DFT results

Formula  System  Functional  Remark  Surface coverage θ from the molecules' van der Waals radii  Maximum gap diameter, d<sub>max</sub> [Å]  Average layer height above the surface, taken at the molecules' uppermost atoms [Å]
clean TiN(100)  inhibitor layer of acetylacetone (enol) (bound by Hacac → C5H7O2* + ½ H2), 1.78 nm² supercell, coverage of 0.6 molecules/nm²  r²SCAN+rVV10  its electronic state is in doubt  0.19  10.5  4.6
bare (0001) face of ruthenium  inhibitor layer of butanoic acid (bound by nPrCOOH → C4H7O2* + ½ H2), 1.57 nm² supercell, coverage of 0.6 molecules/nm²  r²SCAN+rVV10  -  0.17  9.6  5.5
bare W(110)  inhibitor layer of iodoethane (bound by EtI → C2H4* + I* + ½ H2), 1.48 nm² cell, 0.7 molecules per nm²  r²SCAN+rVV10  the first product reacted further  0.21  9.1  2.7
a-SiO<sub>2</sub> with a surface OH coverage of 4.1 per nm²  inhibitor layer of butanethiol (bound by BuSH + OH* → C4H9S* + H2O), 1.45 nm² supercell, coverage of 0.7 molecules/nm²  r²SCAN+rVV10  one patch of a glass that a learned potential made; the slab has a lower form; this layer may not form  0.24  9.1  1.8
a-HfO<sub>2</sub> with a surface OH coverage of 6.7 per nm²  inhibitor layer of acetylacetone (enol) (bound by Hacac + OH* → C5H7O2* + H2O), 1.19 nm² supercell, coverage of 0.8 molecules/nm²  r²SCAN+rVV10  one patch of a glass that a learned potential made  0.26  7.3  4.3